1. GeSi4C4Sn [Imm2, #44]: MACE-MPA-0 (machine-learned potential) (remark: without LO-TO splitting) highest optical phonon frequency at Γ 732 cm⁻¹
2. B2NP [P3m1, #156]: GGA-PBEsol (remark: without LO-TO splitting) highest optical phonon frequency at Γ 961 cm⁻¹
3. PbSnCO [P3m1, #156]: rev-vdW-DF2 (remark: without LO-TO splitting) highest optical phonon frequency at Γ 561 cm⁻¹
4. W2MoO9 [Cmmm, #65]: SevenNet-l3i5 (machine-learned potential) (remark: without LO-TO splitting) highest optical phonon frequency at Γ 975 cm⁻¹
5. KScO2 [R-3m, #166], -1.5% uniaxial strain along [1-100]: GGA-PBEsol (remark: without LO-TO splitting) highest optical phonon frequency at Γ 526 cm⁻¹
6. Fe4Ni [Fmmm]: PET-OMat-S (machine-learned potential) (remark: without LO-TO splitting) highest optical phonon frequency at Γ 295 cm⁻¹
7. NaCl-type tin antimonide, +0.8% biaxial strain in the (001) plane: PBE+D3(BJ) (remark: without LO-TO splitting) highest optical phonon frequency at Γ 88 cm⁻¹
8. PtNiGe [I-4m2, #119]: SevenNet-l3i5 (machine-learned potential) (remark: without LO-TO splitting) highest optical phonon frequency at Γ 212 cm⁻¹
9. CsRbPb2Cl6 [P4/mmm, #123]: PET-MAD-S 1.6 (machine-learned potential) (remark: without LO-TO splitting) highest optical phonon frequency at Γ 253 cm⁻¹
10. In4P3As [P-4m2, #115]: GGA-PBE (remark: without LO-TO splitting) highest optical phonon frequency at Γ 310 cm⁻¹
11. In5P4Sb [Imm2]: GFN1-xTB (tight binding) (remark: without LO-TO splitting) highest optical phonon frequency at Γ 344 cm⁻¹
12. Mg2CdZn3O6 [Cm]: GGA-PBEsol (remark: without LO-TO splitting) highest optical phonon frequency at Γ 577 cm⁻¹